Ag$_2$AuIrS$_4$ [Pbam, No. 55] by r2SCAN => G 28 GPa, elastic modulus (E) 75 GPa
SrAs [P$\bar{6}$2m, No. 189] by r2SCAN => G 27 GPa, elastic modulus (E) 66 GPa
Lu4N3 [I-43m] by PBEsol => G 107 GPa, elastic modulus (E) 256 GPa
NaSrAlTiO$_5$ [C2, No. 5] by r2SCAN => G 57 GPa, elastic modulus (E) 147 GPa
BaBi2O6 [P-31m] by r2SCAN => G 32 GPa, elastic modulus (E) 84 GPa
TaSbO$_4$ [Pna2$_1$, No. 33] by r2SCAN => G 57 GPa, elastic modulus (E) 138 GPa
Tl2BaSnTe4 [I-42m] by r²SCAN+rVV10 => G 8 GPa, elastic modulus (E) 21 GPa
Hf$_3$TiNi$_4$Ge$_4$ [P$\bar{4}$3m, No. 215] by r2SCAN => G 93 GPa, elastic modulus (E) 233 GPa
WB$_6$O$_{12}$ [R$\bar{3}$, No. 148] by r2SCAN => G 20 GPa, elastic modulus (E) 50 GPa
Na4MgHgF8 [F-43m] by r2SCAN => G 8 GPa, elastic modulus (E) 22 GPa
CoCu$_3$Be$_4$ [Im$\bar{3}$m, No. 229] by r2SCAN => G 95 GPa, elastic modulus (E) 238 GPa
Ac3C4 [Cmmm] by r2SCAN => G 48 GPa, elastic modulus (E) 119 GPa